Simulation summary

Mg and Hf co-doped wurtzite AlN (16.7% and 16.7% of cation sites, respectively), (0001) film at +1% biaxial strain, one quasi-random Al32Mg8Hf8N48 cell, uniform polarization reversal through the layered hexagonal structure
functional: LDA
remark: the same calculation in r2SCAN+rVV10 missed its lab check; real films switch at far lower fields
intrinsic coercive field from the path's steepest slope (forward): 17.1 MV/cm
intrinsic coercive field from the path's steepest slope (backward): 16.7 MV/cm

Si0.5Ge0.5(100)-(2×1), with one Cl on each dimer atom, recoil ejection of GeCl from the surface, kick along the outward normal to the group GeCl as a whole, which has 3 Ge-Si bonds to the surface and whose Ge lies 2.09 Å below the highest atom, 1.22 nm² cell at 0 K
functional: r²SCAN
remark: not checked against measurements
frozen-atom removal energy (to take neutral GeCl far away with every atom frozen): 5.43 eV

diamond cubic Si [Fd-3m], Au on Si's site next to Sn on Si's site, charge +1, spin 1, about C3v symmetry, nucleus: Si with 3 Si at 2.34 to 2.36 Å and 1 Au at 2.42 Å, 2.42 Å from the atom with the most spin, mean of 3 alike
functional: HSE06
remark: the ground state is unsure; the isotropic part lacks core polarization
isotropic ²⁹Si hyperfine coupling a: -32.1 MHz
axial ²⁹Si hyperfine coupling b (A∥ = a + 2b): -15.4 MHz

the reaction WOCl4* → WCl4* + O* on Si-terminated tetragonal WSi2(112) precovered with 7.2 H per nm², 1.24 nm² cell
functional: rev-vdW-DF2
remark: this method missed its lab check on clean surfaces' barriers; the layer rearranges into a higher form than its reference, and a lower one may exist; the clean surface was searched harder than the layer; DFT didn't follow the whole path; it binds differently on the clean surface
energy of the transition state less that on the clean surface, both relative to the gas: 1.14 eV

reaction AlH3(N(CH3)3)* → AlH3* + N(CH3)3* on Al-terminated RuAl(100) precovered with 13.0 F per nm², 1.07 nm² cell
functional: harmonic transition-state theory on optB88-vdW//rev-vdW-DF2
remark: the same calculation in rev-vdW-DF2 missed its lab check on clean surfaces' barriers; the layer rearranges into a higher form than its reference, and a lower one may exist; an adsorbed state may be short-lived; the surface itself rearranges; only an estimate, as no saddle converged; may be too fast, as any rise to the separated fragments isn't counted
log10 of the forward rate constant in s⁻¹ (200 °C): -1.5
log10 of the forward rate constant in s⁻¹ (300 °C): 1.1
log10 of the forward rate constant in s⁻¹ (400 °C): 2.9

amorphous ternary oxide containing indium and zinc in a mole ratio of 5 to 1, O atom (bonded to 3 In; 3.80 Å from the defect) at an O vacancy (charge 0; the missing O was bonded to 3 In; nearest metals In at 1.8 Å, In at 1.9 Å, In at 2.4 Å, Zn at 3.0 Å and In at 3.8 Å)
functional: r²SCAN
remark: not checked against measurements; a learned potential made the glass; with the core hole its sign may differ
initial-state O 1s binding-energy shift (relative to its element's mean in the defect-free film): -0.51 eV
initial-state O 1s binding-energy shift (relative to the same atom without the defect): 0.01 eV

alpha-quartz silica, Sn_Si–Ga_Si pair, in its lowest form at each charge
functional: HSE06
remark: the supercell may bias an open shell's anisotropy; not checked against measurements
slope of the formation energy with tensile biaxial strain in the (001) plane (charge 0): -76 meV/%
slope of the formation energy with tensile strain under uniaxial stress along [100] (charge 0, minimum over orientations): -56 meV/%
slope of the formation energy with tensile strain under uniaxial stress along [100] (charge 0, maximum over orientations): -21 meV/%

In(CH3)3 + CH3SH → In(CH3S)(CH3)2 + CH4 (gas-phase protonolysis)
functional: PBE0-D3(BJ)//ωB97X-D3(BJ)
reaction enthalpy at 298 K: -118.4 kJ/mol